Task: estimate the PET-OMat-S (machine-learned potential) result for the (110) surface of tetragonal GeS2 in I-42d (7.9 Å film).
Answer: surface energy γ 0.5 J/m²

Q: What does r2SCAN+rVV10 give for the (110) surface of TaC in F-43m (13.6 Å film) (remark: doubtful: it includes the strain energy of another functional's geometry)?
A: The surface energy γ is 2.6 J/m².
When TaC (phase not stated) is measured, the mean surface energy is 1.29 J/m² (1373 K).

Q: What does SevenNet-l3i5 (machine-learned potential) give for the (001) surface of TiO2 in Pnma (13.5 Å film) (remark: doubtful)?
A: The surface energy γ is 0.7 J/m².
In experiments on TiO2 (rutile, P42/mnm), the mean surface energy is 2.2 J/m² (anhydrous surface).

Q: What does LAK give for the (0001) surface plane of beta-Sn₃N₄ (5.2 Å thick film) (remark: doubtful: it includes the strain energy of another functional's geometry)?
A: The surface energy γ is 1.9 J/m².

Task: estimate the PBE result for the (1 1 0) surface plane of B2 CoFe in Pm3̄m (8.0 Å thick film).
Answer: surface energy γ 2.3 J/m²

Q: What does PET-OMAD-S (machine-learned potential) give for the (1 1 0) surface plane of tetragonal TaTiRu₂ in P4/mmm (4.4 Å thick film)?
A: The surface energy γ is 2.3 J/m².

Task: estimate the PBE+D3(BJ) result for the (112̄0) surface plane of rhombohedral InAlNSb in R3m (5.9 Å thick film) (remark: doubtful: it includes the strain energy of another functional's geometry).
Answer: surface energy γ 0.7 J/m²

Task: estimate the PET-OMat-S (machine-learned potential) result for the (110) surface of Sc3InAlN5 in I4mm (4.4 Å film).
Answer: surface energy γ 0.9 J/m²

Task: estimate the PBEsol result for the (10-11) surface of SrZn2Sb2 in P-3m1 (6.9 Å film).
Answer: surface energy γ 0.6 J/m²

Q: What does WC give for the (1 0 0) surface plane of monoclinic AgIn in C2/m (12.0 Å thick film) (remark: doubtful: it includes the strain energy of another functional's geometry)?
A: The surface energy γ is 0.7 J/m².

Q: What does LDA give for the (0001) surface plane of trigonal Cu₂Al₃ in P3̄m1 (5.0 Å thick film) (remark: doubtful: it includes the strain energy of another functional's geometry)?
A: The surface energy γ is 1.4 J/m².

Q: What does LDA give for the (101̄0) surface plane of wurtzite CdS in P6₃mc (10.7 Å thick film) (remark: doubtful: it includes the strain energy of another functional's geometry)?
A: The surface energy γ is 0.5 J/m².

Q: What does PBEsol give for the (11-20) surface of PbCdTe2 in R-3m (4.5 Å film)?
A: The surface energy γ is 0.2 J/m².

Task: estimate the MACE-MPA-0 (machine-learned potential) result for the (0 1 0) surface plane of orthorhombic ordered W₀.₅Mo₀.₅Si₂ in Cmmm (11.7 Å thick film).
Answer: surface energy γ 2.2 J/m²

Q: What does LDA give for the (0 0 1) surface plane of scheelite-type SrMoO₄ (9.1 Å thick film) (remark: doubtful: it includes the strain energy of another functional's geometry)?
A: The surface energy γ is 0.7 J/m².

Task: estimate the LDA result for the (10-10) surface of wurtzite GaAs in P63mc (14.0 Å film) (remark: doubtful: it includes the strain energy of another functional's geometry).
Answer: surface energy γ 0.7 J/m²
Experiment gives GaAs (zinc-blende, F-43m) a surface energy of 0.86 J/m² ((110) face).

Task: estimate the LDA result for the (112̄0) surface plane of rhombohedral RuCuAl₄ in R3̄m (8.1 Å thick film).
Answer: surface energy γ 1.6 J/m²

Q: What does RPBE give for the (1 0 0) surface plane of monoclinic Cu₂NI in C2 (7.0 Å thick film)?
A: The surface energy γ is 0.2 J/m².

Task: estimate the PET-OMat-S (machine-learned potential) result for the (101̄0) surface plane of hexagonal WN in P6₃mc (10.0 Å thick film) (remark: doubtful: the cells may differ in a second way, such as a distortion that only some of them made, so their differences needn't come from the stated change).
Answer: surface energy γ 0.9 J/m²

Q: What does r²SCAN give for the (110) surface of BN in F-43m (16.6 Å film) (remark: doubtful: it includes the strain energy of another functional's geometry)?
A: The surface energy γ is 3.0 J/m².

Task: estimate the PET-OMAD-S (machine-learned potential) result for the (110) surface of NaAlAsI in Fmmm (8.8 Å film).
Answer: surface energy γ 0.3 J/m²

Q: What does LDA give for the (1 0 0) surface plane of orthorhombic CoNiSi₄ in Pmmn (5.6 Å thick film) (remark: doubtful: it includes the strain energy of another functional's geometry)?
A: The surface energy γ is 2.1 J/m².

Task: estimate the rev-vdW-DF2 result for the (0 1 0) surface plane of monoclinic ordered Sn₀.₅Ge₀.₅Te in Cm (4.3 Å thick film) (remark: doubtful: it includes the strain energy of another functional's geometry).
Answer: surface energy γ 0.3 J/m²

Task: estimate the PBE result for the (1 1 0) surface plane of orthorhombic Li₇Sn₂ in Cmmm (11.9 Å thick film).
Answer: surface energy γ 1.1 J/m²

Task: estimate the PBEsol result for the (1 1 0) surface plane of tetragonal LaIrP in I4₁md (4.4 Å thick film).
Answer: surface energy γ 1.2 J/m²

Q: What does PBEsol give for the (112̄0) surface plane of trigonal ordered In₀.₅Ga₀.₅Sb₀.₅As₀.₅ in P3m1 (4.4 Å thick film) (remark: doubtful: it includes the strain energy of another functional's geometry)?
A: The surface energy γ is 0.4 J/m².

Q: What does PBEsol give for the (1 0 0) surface plane of tetragonal Mn₂Sb in P4/nmm (5.8 Å thick film) (remark: not the ground state)?
A: The surface energy γ is 1.5 J/m².

Q: What does PBE give for the (0 1 0) surface plane of monoclinic ZrO₂ (7.9 Å thick film)?
A: The surface energy γ is 2.2 J/m².
In experiments on ZrO2 (monoclinic, P21/c), the mean surface energy is 3.4 J/m² (surface enthalpy, anhydrous surface, averaged over facets, calorimetry on nanoparticles).

Task: estimate the PET-OMAD-S (machine-learned potential) result for the (0 0 1) surface plane of monoclinic CuP₂ in P2₁/c (10.3 Å thick film).
Answer: surface energy γ 1.3 J/m²

Q: What does PBE give for the (1 1 0) surface plane of L10 PtZn (14.2 Å thick film)?
A: The surface energy γ is 1.5 J/m².

Q: What does PBEsol give for the (1 0 0) surface plane of tetragonal TiWO₄ in I4̄m2 (5.8 Å thick film)?
A: The surface energy γ is 1.5 J/m².

Q: What does MEAM (force field) give for the (1 1 0) surface plane of tetragonal Co₂Pd in I4/mmm (9.4 Å thick film)?
A: The surface energy γ is 2.1 J/m².